Simulation summary

Compound, Space group, Theory, Result
C₁₄H₁₀N₂NiO₄S₄, No. 2, r2SCAN + SOC, valence-band spin-orbit splitting ΔSO 0.16 eV; spin-orbit-induced spin splitting in the valence band 0.00 meV; valence-band spin-splitting constant 0.00 eV Å; CB spin splitting 0.00 meV; SOC-induced spin-splitting parameter α (conduction band) 0.00 eV Å
Na₆OsO₆, No. 148, r²SCAN, mean atoms-in-molecules (AIM) basin volume for Na 8.8 Å³; mean atoms-in-molecules (AIM) basin volume for Os 10.4 Å³; mean atoms-in-molecules (AIM) basin volume for O 16.8 Å³
Sc₆Co₅Al₇, No. 193, r²SCAN, Sc 3d PDOS at EF (states/eV/Sc atom) 0.64; Co 3d PDOS at EF (states/eV/Co atom) 0.81; Al 3p PDOS at EF (states/eV/Al atom) 0.35
CdNiPuO₆, No. 15, r2SCAN+U, average Bader charge of Cd 1.46 e; average Bader charge of Ni 1.46 e; average Bader charge of Pu 2.75 e; average Bader charge of O -0.94 e
BaUTiO₆, No. 14, r2SCAN shifted to the HSE06 gap, static refractive index n(0) 1.99; high-frequency relative permittivity 3.96; n at 589 nm 2.04; double refraction at long wavelengths 0.108; birefringence at 589 nm 0.094; Abbe's number 25
K₂Cu₃CoF₁₂, No. 2, r2SCAN+U, "n(F 2p) per atom summed over filled states 5.7; fluorine 2p band centre (filled states only, valence band top at zero) -3.00 eV"
Hf₂Ni₂Sn, No. 127, r²SCAN, average Bader charge of Hf 1.55 e; average Bader charge of Ni -1.26 e; average Bader charge of Sn -0.57 e
Pt₅HgP, No. 123, r²SCAN, mean interband ε″ (800–2500 nm) 46
Sr₂RhIr₃Sn₄, No. 115, r²SCAN, DOS(EF) (with SOC) 0.47 per eV per atom
Gd₂NiO₄, No. 139, r2SCAN+U shifted to the HSE06 gap, n(E ⊥ c) at 589 nm 2.18; index of refraction for c-polarized light (589 nm) 2.28
BaCo2Sn2O7, C2/m, r2SCAN+U, maximum spin moment within an atomic sphere 2.59 μ_B
Mg₂Ga₃Al₂, No. 2, r²SCAN, compression modulus 60 GPa